Computed values

Compound  Space group  Case  Theory  Remark  Result  experiment
MgSc₂Al₉  P4/mmm  neutral magnesium on the scandium site, 48-atom cell  r²SCAN+D3(BJ)-ATM  -  average DOS within approximately ±0.4 eV of the Fermi level 0.340 states/eV per atom  -
SiGe (010)  Cm  3.9 Å film, hydrogen-capped  LDA  -  electron affinity χ 2.94 eV  -
Ti₂Pt₂In  P4/mbm  -  r²SCAN  -  a-axis length 7.365 Å; c-axis lattice parameter 3.156 Å; ρ 11.65 g/cm3; average nearest-neighbor distance ⟨d_NN⟩ 2.688 Å; min. internuclear distance 2.639 Å  -
FeZn2  I41/amd  -  r²SCAN  -  min. optical phonon freq. at Γ (imag. as negative) 93.83 cm-1  -
In₃Ga₃As₂Sb₄  P3m1  aluminum dopant on an indium site (site 1 of 3), 1 in 9  MS1  doubtful: it includes the strain energy of another functional's geometry  energy of substitution -0.42 eV  -
Pt₃S₂Se₂Te₂ (010)  Cm  3.8 Å film  SG4  -  electron affinity χ 4.63 eV  -
FeNiAs  P-62m  platinum dopant on a nickel site, 1 in 9  HSE06  not the ground state  average DOS within approximately ±0.4 eV of the Fermi level 0.254 states/eV per atom; degree of spin polarisation around E_F 25.65 %; net μ_spin per cell 27.03 μB; maximum site-projected spin moment 3.153 μB  -
zinc-blende InP  F-43m  -  TPSSh  -  calculated widest band gap in the vicinity of the Fermi level 1.264 eV; calculated E_gap (HOMO-LUMO) 1.264 eV  band gap 1.35 eV (sphalerite, at Γ)
La2CrIr3P4  P-4m2  neutral La vacancy, 30-atom cell  r²SCAN  not the ground state; doubtful  net μ_spin per cell 7.728 μB  -
Sc3ZnGa3Ge2  P-62m  (10-10) surface, 17.6 Å film  HSE06  doubtful: it includes the strain energy of another functional's geometry  γ_surf 1.02 J/m2  -
TaNb₂Al (110)  P4/mmm  11.9 Å film  r²SCAN  -  γ_surf 2.29 J/m2  -
Hf3P  Cmcm  (010) surface, 15.4 Å film  SOGGA  -  calculated E_g 0.00 eV  -
copper(I) hexafluoroantimonate  Fm-3m  neutral fluorine monovacancy, 32-atom cell, from the pure elements  r²SCAN  -  energy of formation 2.53 eV  -
Sc₂SiTe (10-10)  R-3m  4.5 Å film  r²SCAN+SOC  -  average DOS within approximately ±0.2 eV of the Fermi level 0.689 states/eV per atom  -
Ba2Cu3O5  Immm  (010) surface, 7.9 Å film  HISS  doubtful: it includes the strain energy of another functional's geometry  γ_surf 0.68 J/m2  -
Hf₅TaFe₄ (110)  P4/mmm  4.4 Å film  PET-OMat-S (machine-learned potential)  -  γ_surf 1.86 J/m2  -
Ru₂Al₃ (110)  I4/mmm  8.7 Å film  PBEsol  -  γ_surf 2.23 J/m2  -
W₄Ag  I4/m  magnesium dopant on a silver site, 1 in 5  PBEsol  -  average DOS within approximately ±0.4 eV of the Fermi level 0.774 states/eV per atom  -
Co₄NiAg₃  Cmmm  -  PET-OMat-S (machine-learned potential)  -  mean atomic volume 13.5 A^3/atom  -
Hf₂Nb₂CN₃  P2/m  -  PET-OMat-S (machine-learned potential)  -  min. optical phonon freq. at Γ (imag. as negative) 129.0 cm-1  -
Ag₂Al (001)  C2/c  4.6 Å film  MGGAC  -  work function 4.62 eV  -
ZrIrP (100)  Pnma  13.0 Å film  HISS  -  calculated E_g 0.00 eV  -
Zr₃S₅Se  P1  tellurium dopant on a selenium site, 1 in 4  LDA  doubtful: it includes the strain energy of another functional's geometry  energy of substitution 0.81 eV  -
Al₂SnTe  I-42d  -  SevenNet-0 (machine-learned potential)  -  enthalpy of formation -0.11 eV/atom  -
KNaLi₂Ti₂Cr₂Se₈  C2/m  -  SevenNet-0 (machine-learned potential)  -  isotropic shear modulus μ (Hill approximation) 23.23 GPa; Hill Young's modulus E_H 59.72 GPa; Γ-point frequency of the computational cell's topmost phonon branch 255.4 cm-1; mixing enthalpy with respect to P2/m NaLiTiCrSe₄ and P2/m KLiTiCrSe₄ 4.245 meV per atom; Hill-averaged Poisson ratio 0.285; longitudinal wave speed c_L in a polycrystal 4.141 km s⁻¹  -
sanmartinite (zinc tungstate)  -  zirconium dopant on a tungsten site, 1 in 8  r²SCAN  -  energy of substitution 1.56 eV  -
LiYS₂  R-3m  -  r²SCAN+SOC  -  calculated E_g 2.36 eV  -
MgV₂P₂O₁₀  C2/m  iron dopant on a vanadium site, 1 in 6  r²SCAN  -  calculated widest band gap in the vicinity of the Fermi level 1.097 eV; calculated E_gap (HOMO-LUMO) 0.000 eV  -
CaTi₂N₃  Immm  -  PET-MAD-S 1.6 (machine-learned potential)  -  min. optical phonon freq. at Γ (imag. as negative) 138.0 cm-1  -
La₂YO₃  P-3m1  neutral yttrium monovacancy, 24-atom cell  r²SCAN  -  average DOS within approximately ±0.4 eV of the Fermi level 0.364 states/eV per atom  -
CrPd3Au  C2/c  (001) surface, 9.0 Å film  r²SCAN  not the ground state  total magnetic moment per atom 0.80 μB/atom  -
La₂CuSi (11-20)  R3m  4.2 Å film  LDA  -  work function 3.06 eV  -